Computed values

We ran r2SCAN on the (101) surface of Ti2CO (I41/amd) and found that its surface energy is 1.82 J/m2.